r2SCAN meta-GGA run on GeNbPt(210) (Pnma, No. 62) finished: γ_surf = 1.46 J/m2
r²SCAN+U+rVV10 run on F3O2V (Cmcm, No. 63) finished: enthalpy of formation = -2.09 eV per atom
r2SCAN meta-GGA run on As3Cs5Si (P-62m, No. 189) finished: calculated density = 3.56 g/cm^3, energy relative to competing phases = 92 meV per atom, crystal binding energy relative to isolated atoms = 2.35 eV per atom, density of states at the Fermi energy = 0.08 per eV per atom
r2SCAN meta-GGA run on GeNiZr (Pnma, No. 62) finished: shear modulus = 90 GPa, tensile modulus = 229 GPa
r²SCAN+rVV10 run on TlBi (P63/mmc) finished: calculated density = 11.02 g/cm^3, energy relative to competing phases = 23 meV per atom, crystal binding energy relative to isolated atoms = 2.45 eV per atom, density of states at the Fermi energy = 0.49 per eV per atom
r2SCAN meta-GGA run on Al4Ir3Os (R-3m, No. 166) finished: shear modulus = 151 GPa, tensile modulus = 378 GPa
r2SCAN meta-GGA run on MnP-type nickel germanide(210), without spin polarization finished: γ_surf = 1.44 J/m2
HSE06 hybrid DFT run on Sr3AgHBrF3 (Imm2) finished: hole Fermi surface complexity factor (HSE06) = 2.9, smallest eigenvalue of the HSE06 hole effective mass tensor = 0.49 mₑ, assured hole Fermi surface complexity factor (HSE06) = 2.9, assured HSE06 hole DOS effective mass = 1.51 mₑ
Boltzmann equation in r²SCAN+rVV10 run on In4C6Te5 (P3m1), temperature: 300 finished: average frequency-normalised phonon linewidth at room temperature (Boltzmann transport, r2SCAN) = 1.95 %, proportion of κ_L due to wave-like phonon tunnelling at room temperature (Boltzmann equation, r2SCAN) = 1.62 %
HSE06 hybrid DFT run on Ba2HgSi (Fm-3m, No. 225) (remark: without spin-orbit coupling) finished: computed E_g = 0.12 eV
r2SCAN meta-GGA run on beryllium silicate (I-42d, No. 122) finished: calculated density = 3.21 g/cm^3, energy relative to competing phases = 75 meV per atom, crystal binding energy relative to isolated atoms = 6.29 eV per atom; vs measured: Be2SiO4 (phenakite, R-3): density = 2.95 g/cm³ (from specific gravity)
r2SCAN meta-GGA run on RuB2 (Pmmn) finished: calculated density = 7.58 g/cm^3, energy relative to competing phases = -14 meV per atom, crystal binding energy relative to isolated atoms = 6.54 eV per atom, density of states at the Fermi energy = 0.18 per eV per atom; vs measured: density = 7.567 g/cm³ (X-ray)
r2SCAN meta-GGA run on MnFeS2 (P-3m1) finished: average volume per atom = 16.0 A^3/atom
strained cells' levels (r²SCAN, without spin-orbit coupling) run on Ba3C4N2 (P2_1/c, No. 14), temperature: 900, bands: hse06, carriers: electrons, doping: 19 finished: conduction-band deformation potential = 2.0 eV
r2SCAN meta-GGA run on F5KNaNbO (Pna2_1, No. 33) finished: hydrostatic piezoelectric coefficient d_h = 3.5 pC/N, maximum shear piezoelectric coefficient = 9.0 pC/N, maximum thickness-shear mode (TSM) coupling k² = 1.6 %
phonons at Γ and the response to a field (r²SCAN+rVV10) run on Pb4Se5Sr (I4/m, No. 87), temperature: 600, bands: hse06, carriers: electrons, doping: 19 finished: static permittivity entered in the AMSET transport calculation = 92.2, effective energy of the polar optical phonons = 18 meV
r²SCAN, from the optical spectrum run on K2GeH3 (P3m1) finished: Drude plasma energy ħω_p = 1.98 eV
r²SCAN+rVV10 run on β-silver aluminate finished: interband spacing to the next-higher band at the electron band edge = 3.58 eV, smallest energy separation to the next band among states near the valence band maximum = 0.00 eV, m_h* along the lightest direction = 1.96 mₑ, hole effective mass in the heaviest direction = 6.84 mₑ, energy separation between the VBM and the opposite-spin valence band edge = 0.00 eV, vertical energy spacing from the valence band edge to the next band below = 0.00 eV
rev-vdW-DF2 run on AsBiISSbTe3 (R3m, No. 160) finished: enthalpy of formation = -0.19 eV per atom
DD-RSH-CAM with spin-orbit coupling run on CaNbO28Si8SrTa3 (P1, No. 1) finished: computed E_g = 7.37 eV
r²SCAN+rVV10 run on CdMgSe4 (R-3, No. 148) finished: enthalpy of formation = -0.73 eV per atom
r²SCAN+rVV10 run on Ca2LaN2(0001) (P-3m1, No. 164) finished: workfunction = 3.51 eV
a learned potential, on a structure that the potential relaxed and DFT didn't run on GeOsSe (Pmn2_1, No. 31) finished: equilibrium volume V_0 from ML force field relaxation only (no DFT relaxation) = 17.15 A^3/atom, formation energy from a machine-learning potential on its own relaxed structure without DFT relaxation = -0.193 eV per atom, MLIP energy above competing phases (MLIP-relaxed structure, no DFT relaxation) = 11 meV per atom
r2SCAN meta-GGA run on Na2S3Sn2(001) (Cm, No. 8) (remark: may be polar) finished: γ_surf = 0.21 J/m2